Computed values

crystal, symmetry, system, theory, remark, result
Sc4BiTe3, Pmmm, -, hybrid DFT (HSE06), -, density of states N(E) averaged over approximately E_F ± 0.2 eV 0.491 states/eV per atom
intermetallic Cu7PtAu, No. 44, +0.8% biaxial strain in the (100) plane, DFT (r2SCAN), -, density of states N(E) averaged over approximately E_F ± 0.2 eV 0.309 states/eV per atom; strain energy 0.976 meV/atom; half-trace of the in-plane stress tensor (compression negative) 1.859 GPa
MoMn3B4 (molybdenum manganese boride), No. 6, -, DFT (r2SCAN), -, density of states N(E) averaged over approximately E_F ± 0.2 eV 0.244 states/eV per atom; spin polarization near the Fermi level 10.92 %; maximum local spin moment 2.710 Bohr magnetons
intermetallic BaNiGa2, No. 63, +3.38% shear strain between [001] and [010], DFT (LDA), -, density of states N(E) averaged over approximately E_F ± 0.2 eV 0.597 states/eV per atom
Na2FeRuO6, R-3, -, DFT (r2SCAN), doubtful, density of states N(E) averaged over approximately E_F ± 0.2 eV 0.409 states/eV per atom; spin polarization near the Fermi level -36.10 %; maximum local spin moment 2.893 Bohr magnetons
intermetallic Hf2LiNi3Al2, No. 156, on the lattice of Hf2PdNi3Al2, optPBE-vdW, -, density of states N(E) averaged over approximately E_F ± 0.2 eV 0.631 states/eV per atom
intermetallic Pt5Cu3, No. 65, -, WC, -, density of states N(E) averaged over approximately E_F ± 0.2 eV 0.855 states/eV per atom
Hf5Ir4Pd, P4/mmm, -, DFT (r2SCAN), -, density of states N(E) averaged over approximately E_F ± 0.2 eV 0.696 states/eV per atom
PdPtGe (palladium platinum germanide), No. 186, -, TM, -, density of states N(E) averaged over approximately E_F ± 0.2 eV 0.333 states/eV per atom
SbAl2NAs2, No. 44, -, DFT (r2SCAN), -, density of states N(E) averaged over approximately E_F ± 0.2 eV 0.284 states/eV per atom
hexagonal Ni2In, P63/mmc, -, DFT (LDA), -, density of states N(E) averaged over approximately E_F ± 0.2 eV 0.697 states/eV per atom
intermetallic MgTiZnGa, No. 47, -, hybrid DFT (HSE06), -, density of states N(E) averaged over approximately E_F ± 0.2 eV 0.312 states/eV per atom; mean Fermi velocity ⟨v_F⟩ 6.317 10⁵ m/s
intermetallic Ta2Pd3Au4, No. 12, -, AM05, -, density of states N(E) averaged over approximately E_F ± 0.2 eV 0.419 states/eV per atom
UCr2, Fd-3m, -, optPBE-vdW, -, density of states N(E) averaged over approximately E_F ± 0.2 eV 1.763 states/eV per atom
intermetallic Ba2ZnAl, No. 44, -, DFT (r2SCAN), "doubtful: the k-mesh, or the interpolation on it, may be too coarse", density of states N(E) averaged over approximately E_F ± 0.2 eV 0.715 states/eV per atom; mean Fermi velocity ⟨v_F⟩ 3.871 10⁵ m/s
intermetallic PdNiCuSn, No. 47, +1.2% shear strain between [001] and [010], optB86b-vdW, -, density of states N(E) averaged over approximately E_F ± 0.2 eV 0.440 states/eV per atom; mean Fermi velocity ⟨v_F⟩ 5.815 10⁵ m/s; strain energy 0.311 meV/atom; τ 0.610 GPa
L12 TiCo3, Pm-3m, +0.8% uniaxial strain along [111], DFT (PBEsol), doubtful, density of states N(E) averaged over approximately E_F ± 0.2 eV 1.138 states/eV per atom; spin polarization near the Fermi level -70.53 %
intermetallic Co7Au2, No. 162, on the lattice of Pd7Au2, DFT (PBEsol), -, density of states N(E) averaged over approximately E_F ± 0.2 eV 1.122 states/eV per atom; spin polarization near the Fermi level -70.30 %; maximum local spin moment 1.910 Bohr magnetons
Pb2Cr3As2O2, I-4m2, -1% biaxial strain in the (001) plane, DFT (LDA), -, density of states N(E) averaged over approximately E_F ± 0.2 eV 0.674 states/eV per atom; spin polarization near the Fermi level 45.10 %; maximum local spin moment 2.980 Bohr magnetons
intermetallic Zr6AgAu, No. 200, on the lattice of Ti6AgAu, DFT (LDA), -, density of states N(E) averaged over approximately E_F ± 0.2 eV 1.040 states/eV per atom
V2Co2Se3S3, No. 6, -, vdW-DF3-opt2, -, density of states N(E) averaged over approximately E_F ± 0.2 eV 0.585 states/eV per atom
Fe2Pt5Ni2Si (iron platinum nickel silicide), No. 123, -, DFT (r2SCAN), -, density of states N(E) averaged over approximately E_F ± 0.2 eV 0.790 states/eV per atom; spin polarization near the Fermi level -58.05 %; maximum local spin moment 3.180 Bohr magnetons
intermetallic FeRhPd, No. 129, -, LDA (VWN), -, density of states N(E) averaged over approximately E_F ± 0.2 eV 1.147 states/eV per atom; spin polarization near the Fermi level 5.05 %; maximum local spin moment 2.663 Bohr magnetons
FeCu7, Fm-3m, -, BEEF-vdW, -, density of states N(E) averaged over approximately E_F ± 0.2 eV 0.848 states/eV per atom; spin polarization near the Fermi level -69.23 %; maximum local spin moment 2.446 Bohr magnetons
intermetallic In2Au2Sn3, No. 139, +1.5% uniaxial strain along [010], DFT (r2SCAN), -, density of states N(E) averaged over approximately E_F ± 0.2 eV 0.398 states/eV per atom
Ru2CuAl6, Immm, -, DFT (PBEsol), -, density of states N(E) averaged over approximately E_F ± 0.2 eV 0.514 states/eV per atom
TaMo2B2 (tantalum molybdenum boride), No. 127, +0.8% biaxial strain in the (001) plane, r2SCAN+SOC, -, density of states N(E) averaged over approximately E_F ± 0.2 eV 0.457 states/eV per atom; strain energy 2.907 meV/atom; half-trace of the in-plane stress tensor (compression negative) 4.853 GPa
AuCu3-type Tl3Y, -, -, LDA+SOC, doubtful, density of states N(E) averaged over approximately E_F ± 0.2 eV 0.525 states/eV per atom
Al4NiPtAgRu, No. 47, -, vdW-DF-C09, -, density of states N(E) averaged over approximately E_F ± 0.2 eV 0.302 states/eV per atom
CmPt2, Fd-3m, +0.5% uniaxial strain along [111], hybrid DFT (HSE06), -, density of states N(E) averaged over approximately E_F ± 0.2 eV 0.313 states/eV per atom; spin polarization near the Fermi level 27.61 %; maximum local spin moment 6.933 Bohr magnetons
CO2, Fm-3m, -, r2SCAN+rVV10, -, density of states N(E) averaged over approximately E_F ± 0.2 eV 0.630 states/eV per atom; mean Fermi velocity ⟨v_F⟩ 4.138 10⁵ m/s; energy per atom referenced to the P42/mnm structure 3813 meV/atom
C40 tantalum disilicide, -, -0.75% biaxial strain in the (0001) plane, SCAN, -, density of states N(E) averaged over approximately E_F ± 0.2 eV 0.348 states/eV per atom